crystal	space group	theory	result
Pd9SnSb2	P4/mmm	r2SCAN meta-GGA	Vzz(Sn) -1.00 ×10²¹ V/m²; EFG asymmetry parameter η at the Sn site 0.00; Vzz(Sb) 1.52 ×10²¹ V/m²; EFG asymmetry parameter η at the Sb site 0.00; Sb quadrupolar coupling constant CQ (absolute value) 20.0 MHz; highest Sb NQR frequency 5.99 MHz
Zr4FeS8	C2/m, #12	r2SCAN meta-GGA	Vzz(Fe) 5.24 ×10²¹ V/m²; EFG asymmetry parameter η at the Fe site 0.77
SnGa3Y4	Pmm2, #25	r2SCAN meta-GGA	Vzz(Sn) -10.0 ×10²¹ V/m²; EFG asymmetry parameter η at the Sn site 0.18
Pt3NiLa2Ge4	P-4m2, #115	r2SCAN meta-GGA	Vzz(La) 4.05 ×10²¹ V/m²; EFG asymmetry parameter η at the La site 0.39; La quadrupolar coupling constant CQ (absolute value) 20.2 MHz; highest La NQR frequency 4.26 MHz; Vzz(Ni) 0.55 ×10²¹ V/m²; EFG asymmetry parameter η at the Ni site 0.00
AlLaSrS4	P21/m, #11	r2SCAN meta-GGA	Vzz(Sr) -3.44 ×10²¹ V/m²; EFG asymmetry parameter η at the Sr site 0.50; Sr quadrupolar coupling constant CQ (absolute value) 25.3 MHz; highest Sr NQR frequency 4.14 MHz; Vzz(La) 10.4 ×10²¹ V/m²; EFG asymmetry parameter η at the La site 0.97
Mn4MoNb	F-43m, #216	r2SCAN meta-GGA	Vzz(Nb) -1.08 ×10²¹ V/m²; EFG asymmetry parameter η at the Nb site 0.90; Nb quadrupolar coupling constant CQ (absolute value) 8.35 MHz; highest Nb NQR frequency 1.30 MHz; Vzz(Mo) 2.86 ×10²¹ V/m²; EFG asymmetry parameter η at the Mo site 0.21
K2MnCr2S6	C2/m	r2SCAN meta-GGA	Vzz(K) -3.07 ×10²¹ V/m²; EFG asymmetry parameter η at the K site 0.06; K quadrupolar coupling constant CQ (absolute value) 4.47 MHz; highest K NQR frequency 2.24 MHz; Vzz(Mn) 0.95 ×10²¹ V/m²; EFG asymmetry parameter η at the Mn site 0.39
Ga2Zn3Ca	C2/m, #12	r2SCAN meta-GGA	Vzz(Ca) 0.45 ×10²¹ V/m²; EFG asymmetry parameter η at the Ca site 0.01; Ca quadrupolar coupling constant CQ (absolute value) 0.445 MHz; highest Ca NQR frequency 0.095 MHz
VCoRh2	P4/mmm	r2SCAN meta-GGA	Vzz(V) 0.30 ×10²¹ V/m²; EFG asymmetry parameter η at the V site 0.00; V quadrupolar coupling constant CQ (absolute value) 0.381 MHz; highest V NQR frequency 0.082 MHz; Vzz(Co) 0.49 ×10²¹ V/m²; EFG asymmetry parameter η at the Co site 0.00
gamma-ZrP (Zr(H2PO4)(PO4)·2H2O)	-	r2SCAN+rVV10	Vzz(Zr) 2.77 ×10²¹ V/m²; EFG asymmetry parameter η at the Zr site 0.50; Zr quadrupolar coupling constant CQ (absolute value) 11.8 MHz; highest Zr NQR frequency 3.38 MHz
vanadyl arsenate	Pnma, #62	r2SCAN meta-GGA	Vzz(V) 1.23 ×10²¹ V/m²; EFG asymmetry parameter η at the V site 0.27; V quadrupolar coupling constant CQ (absolute value) 1.55 MHz; highest V NQR frequency 0.330 MHz; Vzz(As) -2.95 ×10²¹ V/m²; EFG asymmetry parameter η at the As site 0.94
PuCdBiO6	P-31c, #163	r2SCAN+U	Vzz(O) -5.47 ×10²¹ V/m²; EFG asymmetry parameter η at the O site 0.54; O quadrupolar coupling constant CQ (absolute value) 3.38 MHz; highest O NQR frequency 0.966 MHz
CuIr2La5	I4/mcm, #140	r2SCAN meta-GGA	Vzz(Cu) -1.33 ×10²¹ V/m²; EFG asymmetry parameter η at the Cu site 0.00; Cu quadrupolar coupling constant CQ (absolute value) 7.07 MHz; highest Cu NQR frequency 3.54 MHz
Al(NO3)3·6H2O	C2/c, #15	r2SCAN+rVV10	Vzz(Al) -0.38 ×10²¹ V/m²; EFG asymmetry parameter η at the Al site 0.50; Al quadrupolar coupling constant CQ (absolute value) 1.36 MHz; highest Al NQR frequency 0.389 MHz
CoFr2Se2	Ibam, #72	r2SCAN+rVV10	Vzz(Se) -8.71 ×10²¹ V/m²; EFG asymmetry parameter η at the Se site 0.12
Ca10Sr2Ba	Fmmm, #69	r2SCAN meta-GGA	Vzz(Ba) 1.34 ×10²¹ V/m²; EFG asymmetry parameter η at the Ba site 0.71; Ba quadrupolar coupling constant CQ (absolute value) 7.66 MHz; highest Ba NQR frequency 4.14 MHz; Vzz(Sr) 2.76 ×10²¹ V/m²; EFG asymmetry parameter η at the Sr site 0.66
AgCuF6	R-3	r2SCAN meta-GGA	Vzz(F) 21.3 ×10²¹ V/m²; EFG asymmetry parameter η at the F site 0.32
SrYNpO6	P-31c	r2SCAN meta-GGA	Vzz(Np) 30.5 ×10²¹ V/m²; EFG asymmetry parameter η at the Np site 0.00; Vzz(O) 3.06 ×10²¹ V/m²; EFG asymmetry parameter η at the O site 0.18; O quadrupolar coupling constant CQ (absolute value) 1.89 MHz; highest O NQR frequency 0.564 MHz
Pu2H3Cl	P-3m1, #164	r2SCAN meta-GGA	Vzz(Cl) 1.18 ×10²¹ V/m²; EFG asymmetry parameter η at the Cl site 0.00; Cl quadrupolar coupling constant CQ (absolute value) 2.34 MHz; highest Cl NQR frequency 1.17 MHz
LaLiCs2At6	Fm-3m, #225	r2SCAN+rVV10	Vzz(Cs) 0.00 ×10²¹ V/m²; Vzz(Li) 0.00 ×10²¹ V/m²; Vzz(La) 0.00 ×10²¹ V/m²; Vzz(At) 22.6 ×10²¹ V/m²; EFG asymmetry parameter η at the At site 0.00
TlRbCs2Br6	P21/c, #14	r2SCAN+rVV10	Vzz(Cs) -3.20 ×10²¹ V/m²; EFG asymmetry parameter η at the Cs site 0.47; Cs quadrupolar coupling constant CQ (absolute value) 0.265 MHz; highest Cs NQR frequency 0.056 MHz; Vzz(Rb) -1.39 ×10²¹ V/m²; EFG asymmetry parameter η at the Rb site 0.84
C5H5BF3NO	P-1, #2	r2SCAN+rVV10	Vzz(B) 0.38 ×10²¹ V/m²; EFG asymmetry parameter η at the B site 0.25; B quadrupolar coupling constant CQ (absolute value) 0.372 MHz; highest B NQR frequency 0.188 MHz; Vzz(O) 11.8 ×10²¹ V/m²; EFG asymmetry parameter η at the O site 0.68
ZrInSeS	R3m, #160	r2SCAN meta-GGA	Vzz(In) 10.0 ×10²¹ V/m²; EFG asymmetry parameter η at the In site 0.00; In quadrupolar coupling constant CQ (absolute value) 187 MHz; highest In NQR frequency 31.2 MHz; Vzz(Zr) -2.41 ×10²¹ V/m²; EFG asymmetry parameter η at the Zr site 0.00
ZnRuMg2	Imm2, #44	r2SCAN meta-GGA	Vzz(Ru) 6.54 ×10²¹ V/m²; EFG asymmetry parameter η at the Ru site 0.44; Ru quadrupolar coupling constant CQ (absolute value) 72.7 MHz; highest Ru NQR frequency 21.1 MHz; Vzz(Zn) 3.92 ×10²¹ V/m²; EFG asymmetry parameter η at the Zn site 0.62
Ga2InZn2	P4/mbm, #127	r2SCAN meta-GGA	Vzz(Zn) -2.07 ×10²¹ V/m²; EFG asymmetry parameter η at the Zn site 0.23; Zn quadrupolar coupling constant CQ (absolute value) 6.11 MHz; highest Zn NQR frequency 1.81 MHz; Vzz(In) -3.60 ×10²¹ V/m²; EFG asymmetry parameter η at the In site 0.00
Pb2SBr2	Cmcm, #63	r2SCAN+rVV10	Vzz(S) 2.96 ×10²¹ V/m²; EFG asymmetry parameter η at the S site 0.68; S quadrupolar coupling constant CQ (absolute value) 4.96 MHz; highest S NQR frequency 2.67 MHz; Vzz(Br) -7.40 ×10²¹ V/m²; EFG asymmetry parameter η at the Br site 0.69
C4H20N4O6P2Zn	P21/c	r2SCAN+rVV10	Vzz(Zn) -5.09 ×10²¹ V/m²; EFG asymmetry parameter η at the Zn site 0.81; Zn quadrupolar coupling constant CQ (absolute value) 15.0 MHz; highest Zn NQR frequency 4.10 MHz; Vzz(P) -0.73 ×10²¹ V/m²; EFG asymmetry parameter η at the P site 0.90
YSc12Zr5	C2/m	r2SCAN meta-GGA	Vzz(Y) 1.51 ×10²¹ V/m²; EFG asymmetry parameter η at the Y site 0.00
CoMgCuF6	C2/c, #15	r2SCAN+U	Vzz(Cu) -24.1 ×10²¹ V/m²; EFG asymmetry parameter η at the Cu site 0.83; Cu quadrupolar coupling constant CQ (absolute value) 128 MHz; highest Cu NQR frequency 71.2 MHz; Vzz(Mg) -1.49 ×10²¹ V/m²; EFG asymmetry parameter η at the Mg site 0.39
Bi2Ni4ZrHf2Sb2	I-42m, #121	r2SCAN meta-GGA	Vzz(Hf) -4.41 ×10²¹ V/m²; EFG asymmetry parameter η at the Hf site 0.00; Hf quadrupolar coupling constant CQ (absolute value) 360 MHz; highest Hf NQR frequency 77.1 MHz; Vzz(Zr) -0.38 ×10²¹ V/m²; EFG asymmetry parameter η at the Zr site 0.00
RbVSbI6	P312	r2SCAN+U+rVV10	Vzz(I) 31.4 ×10²¹ V/m²; EFG asymmetry parameter η at the I site 0.99; I quadrupolar coupling constant CQ (absolute value) 523 MHz; highest I NQR frequency 139 MHz
La2Rh2Cu	C2/c	r2SCAN meta-GGA	Vzz(La) 10.1 ×10²¹ V/m²; EFG asymmetry parameter η at the La site 0.69; La quadrupolar coupling constant CQ (absolute value) 50.3 MHz; highest La NQR frequency 10.2 MHz; Vzz(Rh) 14.2 ×10²¹ V/m²; EFG asymmetry parameter η at the Rh site 0.92